DFT results

With r²SCAN+rVV10, we obtain for WMo3N4 (space group P-6m2) a N(E) within ~0.2 eV of E<sub>F</sub> of 0.323 states/eV per atom.
With DFT (PBEsol), we obtain for a sheet of TiMo<sub>2</sub>S<sub>6</sub> a N(E) within ~0.2 eV of E<sub>F</sub> of 0.230 states/eV per atom.
Calculations on FeNi<sub>2</sub> (space group Cmmm) (biaxially strained by -1.5% in the (100) plane) with DFT (PBE) yield a N(E) within ~0.2 eV of E<sub>F</sub> of 0.843 states/eV per atom, a spin polarisation near the Fermi level of -62.95 %, a maximum local spin moment of 2.738 Bohr magnetons, a strain energy of 4.217 meV/atom and an average in-plane stress (tensile positive) of -3.834 GPa.
With RPBE+D3, we obtain for Li2AuAgSn2 (space group P-6m2) (+2% biaxial strain in the (0001) plane) a N(E) within ~0.2 eV of E<sub>F</sub> of 0.292 states/eV per atom, a strain energy of 7.137 meV/atom and an average in-plane stress (tensile positive) of 2.503 GPa.